DFT results

quartz (silica) [P3221], pair made of an oxygen monovacancy and a substitutional magnesium impurity at the silicon site, charge state -2; DFT-r2SCAN (remark: the vacancy's electrons may be shared out unevenly); Bader charge of O (mean over 2 atoms 3.3 Å from the defect's centre) -1.62 e; Bader charge of O (one atom 3.4 Å from the defect's centre) -1.63 e; Bader charge of Si (mean over 2 atoms 3.6 Å from the defect's centre) 3.20 e; Bader charge of O (one atom 3.7 Å from the defect's centre) -1.62 e; Bader charge of O (one atom 3.9 Å from the defect's centre) -1.62 e; Bader charge of Si (one atom 4.1 Å from the defect's centre) 3.22 e
bare Mo(110), O atom (in C4O4W; bonded to C) of the adsorbed product of the step W(CO)5* → W(CO)4* + CO* (earlier: W(CO)6 dissociates at its bond to CO), coverage 0.89 per nm²; r²SCAN on r²SCAN+rVV10 geometries (remark: the product may have lower forms); Bader charge of O (ground state) -1.11 e
(-111)-oriented monoclinic HfO2 after surface hydroxylation (2.3 × 10¹⁴ terminal and 2.3 × 10¹⁴ bridging OH groups/cm²), surface O atom (bonded to 2 Hf, and to C of the adsorbate; 0.6 Å below the adsorbate-free surface's top heavy atom) beside intact adsorbed hexafluorobutadiene, coverage = 0.76/nm2; r²SCAN on r²SCAN+rVV10 geometries (remark: a bond of the surface opens); Bader charge of O (ground state) -1.29 e; Bader charge of O (with the core hole, counting its charge) -0.75 e
Si(100)-(2×1) with two H atoms per dimer, one at each end, O atom (in O3Ru; bonded to Ru, and to Si of the surface) of reacted RuO4 (split into O2Ru (on Si) and 2 × O (on Si)), coverage = 0.85/nm2; r²SCAN on r²SCAN+rVV10 geometries (remark: other products may be lower); Bader charge of O (ground state) -1.31 e; Bader charge of O (with the core hole, counting its charge) -0.83 e; adsorbate's gain of Bader electrons with the core hole (which overstates the charge transfer) 0.55
Ir(111) surface with a 1/4 ML (2×2) oxygen overlayer in fcc hollow sites, O atom (bonded to 3 Ir of the surface) of reacted N2O (split into N2 (on Ir) and O (on Ir)), coverage = 0.98/nm2; r²SCAN on r²SCAN+rVV10 geometries (remark: other products may be lower); Bader charge of O (ground state) -0.73 e; Bader charge of O (with the core hole, counting its charge) -0.61 e; adsorbate's gain of Bader electrons with the core hole (which overstates the charge transfer) 0.90
amorphous InGaZnO4 surface with OH at an areal density of 6.9 nm⁻², surface O atom (bonded to 2 Zn, and to Hf of the adsorbate; accepting an H bond from O; 1.7 Å below the adsorbate-free surface's top heavy atom) beside intact adsorbed HfCl4, coverage = 0.86/nm2; r²SCAN on r²SCAN+rVV10 geometries (remark: one small patch, and a learned potential made the glass; the surface is metastable, as it has a lower form; a bond of the surface opens); Bader charge of O (ground state) -1.26 e; Bader charge of O (with the core hole, counting its charge) -0.79 e
monoclinic HfO2(001) between TaN(001) electrodes, O atom (bonded to 2 Hf at 1.98 to 2.19 Å and 1 Ta at 2.09 Å; 3.0 Å from the defect's centre; 2.0 Å into the monoclinic HfO2(001) from the electrode's outer plane) at O on N's site (in the electrode's outer plane) in a stack; DFT-r2SCAN (remark: one small model of the interface; the stack has a lower, rebuilt form); Bader charge of O (ground state) -1.33 e; gain of electrons on the atom with a core hole (in the bands within about 1 eV of the Fermi level) 0.00
wurtzite BeO [P63mc], vacancy of O next to a vacancy of O, charge +2, atom: O with 5 Be at 1.65 to 2.06 Å, 2.6 Å from the defect; DFT-r2SCAN (remark: the vacancy's electrons may be shared out unevenly); Bader charge of O (ground state) -1.76 e; change in the Bader charge of O (from the perfect crystal) -0.04 e